DFT results

Q: What does PBEsol ΔSCF on r²SCAN+rVV10 geometries give for a surface Si atom (bonded to 3 O, and to O of the adsorbate; 1.5 Å below the adsorbate-free surface's top heavy atom) beside reacted MeSO3H (split into CH3O3S (on Si) and H (on O)) on dehydrated a-SiO$_2$ surface carrying free OH groups (1.4 per nm²) alongside strained, exposed Si atoms (at a coverage of 0.69/nm²) (remark: its lab check passed, but had no case like this; one small patch, and a learned potential made the glass; the surface is metastable, as it has a lower form; other products may be lower)?
A: The Si 2p3/2 core ionization energy (relative to the vacuum level of the surface with no adsorbate, calibrated using one experimental peak) is 109.10 eV and the XPS chemical shift of Si 2p3/2 from the substrate component is 0.53 eV.

Task: estimate the HSE06 on r²SCAN geometries result for an In atom (bonded to 5 O and 1 H; to 6 O without the defect; 2.20 Å from the defect) at an O vacancy holding two H (charge +2; as one H on metal and a hydroxyl; the missing O was bonded to 1 In and 2 Ga; nearest metals Ga at 1.7 Å, In at 2.2 Å, Ga at 2.5 Å, Zn at 3.0 Å and Ga at 3.5 Å) in amorphous InGaZnO4 of low density (5.53 g/cm³) (remark: such values missed their lab check, which had only other elements; a learned potential made the glass).
Answer: nuclear quadrupole interaction constant C_Q(¹¹⁵In) -229 MHz

Task: estimate the r²SCAN ΔSCF on r²SCAN+rVV10 geometries result for a C atom (in C11H24HfN3; bonded to H, 2 C and Hf; one of 5 alike) of reacted HfCp(NMe2)3 (turned into C11H24HfN3 (with H from the slab, on O)) on surface-hydroxylated m-ZrO$_2$($\bar{1}$11) (4.5 OH_br/nm²) (at a coverage of 0.75/nm²) (remark: its lab check passed, but had no case like this; other products may be lower).
Answer: C 1s core ionization energy (relative to the vacuum level of the surface with no adsorbate, calibrated using one experimental peak) 289.76 eV

Task: estimate the r²SCAN + T-matrix and Boltzmann transport result for a Si$_{Ga}$ center in gallium monoarsenide (GaAs) (defects of charge +1 at 1×10²⁰ cm⁻³, 300 K, single-mode relaxation time approximation, no scattering by free electrons or holes) (remark: this method missed its lab check on dopants that give free carriers; the defect's scattering is probably a little low).
Answer: ν at 50% cumulative κ$_L$ 1.6 THz and phonon MFP at 50% thermal conductivity accumulation 240 nm

Q: What does rev-vdW-DF2//r²SCAN+rVV10 give for the reaction O-H* + Hf(MeCp)2Me(OMe) → O-Hf(MeCp)2(OMe)* + CH4 (Hf(MeCp)2Me(OMe) = methoxo(methyl)bis(methylcyclopentadienyl)hafnium) at a full inhibitor layer of butylphosphonic acid (bound by BuPO3H2 + OH* → PC4H10O3* + H2O; 3.3 per nm²) on a-HfO$_2$ slab with 6.7 surface OH per nm² (1.19 nm² surface unit cell) (remark: not checked against measurements; a spectator ligand has slipped on or left its metal; an unconfirmed saddle; one patch of a glass that a learned potential made)?
A: The transition-state level, with the zero of energy at the separated reactants is 1.82 eV, the activation barrier from the adsorbed state is 2.63 eV and the shift of the transition-state energy by the inhibitor, inhibited less uninhibited surface, each at its best site is 2.22 eV.

Task: estimate the transition-state theory on optB88-vdW//r²SCAN+rVV10 result for (diisopropylamino)silane adsorbed on a full inhibitor layer of (dimethylamino)trimethylsilane (bound by SiMe3(NMe2) → SiC5H14N* + ½ H2; 1.9 per nm²) on clean (0001) surface of ruthenium (supercell area 1.57 nm², p$_{gas}$ = 10 Pa) (remark: not checked against measurements; with estimated vibrations).
Answer: common logarithm of the fraction of sites occupied by the intact molecule at equilibrium at 250 °C, disregarding reactions -7.8

Q: What does HSE06 on r²SCAN+rVV10 geometries give for Ge_Ga substitutional defect at the 180° DW on (10$\bar{1}$0) in wz-GaN (IDB*-type inversion domain wall (zigzag), defect in the +1 charge state, areal defect density 1/99 Å⁻²) (remark: not checked against measurements; uncorrected for its images' field, which can attract the wall)?
A: The trapping energy of the defect at the domain wall, positive if attractive is 0.105 eV and the absolute energy difference between the two domains is 0.000 eV.

Task: estimate the rev-vdW-DF2 result for the reaction N$_2$H$_4$* + Br* → NH$_2$NH* + HBr* on Mo(110) precovered with 3.6 Br per nm² (1.12 nm² surface supercell).
Answer: stretched N-H bond length in the TS geometry (bond breaking) 2.41 Å, d$_{TS}$(H-Br), forming bond 1.47 Å, absolute value of the transition-state imaginary frequency, frozen slab 237 cm^-1, q$_{Bader}$(ads) at the TS -0.45 e and ΔZPE‡ (forward) -0.19 eV

Q: What does r2SCAN meta-GGA give for a Fe$_{Al}$ center in alpha-aluminum(III) oxide (overall spin moment 5 μB when the defect charge is 0, 4 μB when it is -1) (remark: from an extrapolated curve; such barriers missed their lab check, and real ones can be far lower)?
A: The classical electron-capture energy barrier from the crossing of the configuration-coordinate curves, initial charge 0 is 1.37 eV.

Task: estimate the r2SCAN meta-GGA result for H trapped at a vacancy of Al in Mo3Al in Pm-3n (H next to 3 Mo).
Answer: lowest of the three local vibrational mode energies of H (host atoms fixed) 110 meV, H LVM energy (middle of 3 modes, fixed host) 116 meV and highest H vibrational frequency ħω in the rigid-lattice approximation 116 meV

Task: estimate the HSE06 ΔSCF on r²SCAN+rVV10 geometries result for a surface Si atom (bonded to O and 3 Si; 1.5 Å below the surface's top heavy atom; one of 4 alike) of Si(100)-(2×1), with one OH and one H on each dimer, and every OH on the same side of the row.
Answer: Si 2p3/2 BE (vs. E$_{vac}$, one-point calibration to experiment) 104.65 eV and XPS chemical shift of Si 2p3/2 from the substrate component 0.97 eV